Simulation summary

Task: estimate the transition-state theory on HSE06-D3(BJ)//r2SCAN+rVV10 result for Mo(C6H6)2 adsorbed on a full inhibitor layer of acetic acid (bound by AcOH + OH* → C2H3O2* + H2O; 3.4 per nm²), less one molecule per cell, on amorphous SiO₂ surface bearing 4.1 OH groups per nm² (cell footprint 1.45 nm², gas pressure set to 10 Pa) (remark: not checked against measurements; a structure isn't fully relaxed; one patch of a glass that a learned potential made; the slab has a lower form; with estimated vibrations).
Answer: log10 of the equilibrium fractional coverage by the intact molecule, ignoring reactions (250 °C) -7.8

Q: What does transition-state theory on rev-vdW-DF2//r2SCAN+rVV10 give for (cyclopentadienyl)tris(dimethylamido)hafnium adsorbed on a full inhibitor layer of isopropanol (bound by iPrOH → C3H7O* + ½ H2; 4.0 per nm²), less one molecule per cell, on clean (110) facet of W (cell footprint 1.48 nm², gas pressure set to 10 Pa) (remark: not checked against measurements; with estimated vibrations)?
A: The log10 of the equilibrium fractional coverage by the intact molecule, ignoring reactions (250 °C) is -10.1.

Q: What does transition-state theory on r2SCAN+rVV10 give for tricarbonyl(2,3-dimethylbutadiene)ruthenium adsorbed on amorphous Ta₂O₅ surface bearing 4.7 OH groups per nm² (cell footprint 1.27 nm², gas pressure set to 10 Pa) (remark: not checked against measurements; one patch of a glass that a learned potential made; the slab has a lower form)?
A: The log10 of the equilibrium fractional coverage by the intact molecule, ignoring reactions (250 °C) is -3.9.

Task: estimate the transition-state theory on optB88-vdW//r2SCAN+rVV10 result for tetrakis(dimethylamido)hafnium adsorbed on a full inhibitor layer of trimethylamine (bound by NMe3 → C3H8N* + ½ H2; 3.2 per nm²) on clean (0001) facet of Ru (cell footprint 1.57 nm², gas pressure set to 10 Pa) (remark: not checked against measurements; with estimated vibrations).
Answer: log10 of the equilibrium fractional coverage by the intact molecule, ignoring reactions (250 °C) -6.9

Task: estimate the transition-state theory on optB88-vdW//r2SCAN+rVV10 result for tricarbonyl(trimethylenemethane)ruthenium adsorbed on a full inhibitor layer of 3-hexyne (bound by hexyne → C6H9* + ½ H2; 2.8 per nm²) on clean TiN(100) (cell footprint 1.78 nm², gas pressure set to 10 Pa) (remark: not checked against measurements; its electronic state is in doubt; with estimated vibrations).
Answer: log10 of the equilibrium fractional coverage by the intact molecule, ignoring reactions (250 °C) -8.7

Q: What does transition-state theory on r2SCAN+rVV10 give for Mo(CO)6 adsorbed on a full inhibitor layer of aniline (bound by aniline + OH* → C6H6N* + H2O; 4.5 per nm²) on amorphous Al₂O₃ surface bearing 7.2 OH groups per nm² (cell footprint 1.11 nm², gas pressure set to 10 Pa) (remark: not checked against measurements; one patch of a glass that a learned potential made; the slab has a lower form; with estimated vibrations)?
A: The log10 of the equilibrium fractional coverage by the intact molecule, ignoring reactions (250 °C) is -10.0.

Task: estimate the transition-state theory on optB88-vdW//r2SCAN+rVV10 result for HfCl4 adsorbed on a full inhibitor layer of butylamine (bound by BuNH2 + OH* → C4H10N* + H2O; 4.2 per nm²) on amorphous HfO2 with 6.7 OH per nm² (1.19 nm² cell, gas at 10 Pa) (remark: not checked against measurements; it binds more strongly between the inhibitors; one patch of a glass that a learned potential made; rates may be too high at low temperature; with estimated vibrations).
Answer: log10 of the equilibrium fractional coverage by the intact molecule, ignoring reactions (250 °C) -8.2

Q: What does transition-state theory on r2SCAN+rVV10 give for RuO4 adsorbed on a full inhibitor layer of pyrrole (bound by pyrrole → C4H4N* + ½ H2; 4.0 per nm²), less one molecule per cell, on clean (111) facet of Cu (cell footprint 1.48 nm², gas pressure set to 10 Pa) (remark: not checked against measurements; with estimated vibrations)?
A: The log10 of the equilibrium fractional coverage by the intact molecule, ignoring reactions (250 °C) is 0.0.